DFT results

crystal & space group & method & mean density of states in a window of roughly ±0.4 eV centred on EF [states/eV per atom] \\
\hline
Ir4Ni3PdGe3Si5 & Pm & PBE & 0.315 \\
TiSn3S4Se4 & C2/m & WC & 0.306 \\